Calculated properties

According to r²SCAN+D3(BJ), Cu(Ni) in O1-nickel dioxide (P-3m1) (1 of 9 replaced) has a lattice parameter a of 2.785 angstrom, a length of lattice vector c of 4.335 angstrom, a ⟨d⟩ from the doped site to its 6 NNs of 1.910 angstrom and a volumetric strain based on volume per atom of -0.493 %.

According to B1WC, F(C) in AgBC4N4 (silver tetracyanoborate) (P-43m) (1 of 12 replaced) (remark: doubtful) has a calculated max. energy gap near EF of 1.946 eV.

According to LDA, Ga2Fe6B (P-62m) has a formation energy of -0.21 eV atom⁻¹.

According to r2SCAN, a (001)-oriented surface of In6Ti5Hf (Immm) (19.0 Å thick) has a DOS within ~0.2 eV of EF of 0.862 states/eV per atom.

At the HSE06 level, V(Te)⁰ (site 3 of 4) in MoTiW2Te8 (P1) (24-atom host supercell, chemical potentials taken from the elemental phases) (remark: doubtful: it includes the strain energy of another functional's geometry) shows a ΔEf of 3.34 eV.

At the PBEsol+SOC level, the (100) surface of YFeGe (I4/mmm) (4.0 Å film) shows a surface energy γ of 1.71 J/m^2.

According to r²SCAN+SOC, Bi(Sn) (site 2 of 3) in Sn4Cu3PdLa2 (C222) (1 of 12 replaced) (remark: doubtful: it includes the strain energy of another functional's geometry) has a substitution energy of 0.47 eV.

According to LDA, ZrCl2I2 (C2/c) (remark: doubtful: it includes the strain energy of another functional's geometry) has a formation energy of -1.65 eV atom⁻¹.

At the PET-MAD-S 1.6+D3(BJ) (machine-learned potential) level, Na4Al3GaP4H4 (Cm) shows an isotropic aggregate VS of 3.722 km/s and a θD from the mean sound velocity of 477.7 K.

According to vdW-DF2, a (010)-oriented surface of IrRuO4 (Cmmm) (12.6 Å thick) has a DOS within ~0.2 eV of EF of 0.592 states/eV per atom.

At the LDA level, Nb substituting for W in W2B (I4/mcm) (1 in 16) (remark: doubtful: it includes the strain energy of another functional's geometry) shows a substitution energy of -0.41 eV.

At the r2SCAN level, a (010)-oriented surface of AuBa2N2 (C2/c) (4.3 Å thick) shows an E_vac − E_CBM of 1.59 eV.